Within DFT-PBEsol, InAl3PSb3 (Pmm2) is found to have a harmonic mean of the directional hole effective masses of 0.155 m_0, a Voigt–Reuss–Hill shear modulus of 28.62 GPa, an E_Hill of 73.53 GPa, a Voigt-Reuss-Hill Poisson ratio ν_VRH of 0.285 and an empirical-model Hv of 4.322 GPa.
ScGaAlN3 (I4mm) was studied in DFT-PBEsol, where its calculated E_gap equals 0.73 eV.